Formula  System  Functional  Remark  Result
amorphous-phase InGaZnO$_{4}$  Ga atom (neighbours O at 1.86, 1.87, 1.99 and 2.02 Å; H at 1.65 Å; nearest metal Zn at 2.93 Å; 1.65 Å from the defect) at an O vacancy holding one H (charge -1; as H on metal; the missing O was bonded to 3 In and 1 Ga; nearest metals Ga at 2.0 Å, Ga at 2.2 Å, In at 2.3 Å, In at 2.3 Å and In at 2.9 Å)  r²SCAN  not checked against measurements; a learned potential made the glass; metals trap two of the electrons, and in HSE06 such forms are almost never as stable as charge +1; includes a lasting rearrangement of the glass; without the cell's charged background, about 0.2 eV higher per unit of positive charge; with the core hole its sign may differ  initial-state ΔBE(Ga 1s) vs. the Ga mean in the defect-free film -0.14 eV; initial-state gallium 1s core-electron binding energy minus that of the same atom without the defect 0.17 eV
Y vacancy on Al-terminated D019 Al3Y(10-11)  unreconstructed surface, lowest-energy termination  GGA-PBEsol  the same calculation in r2SCAN missed its lab check on pure metals' adatoms; its lowest form is Al vacancy plus Al on Y's site; a lower path may exist; may not be converged with the cell's size; this ideal face wouldn't be stable in equilibrium  migration energy E$_{m}$ for motion along [010] 2.97 eV; diffusion activation energy Q = E$_{f}$ + E$_{m}$ along [010], stoichiometric crystal at 300 °C 3.52 eV; migration barrier along [010] relative to the lowest metastable state on the path 2.54 eV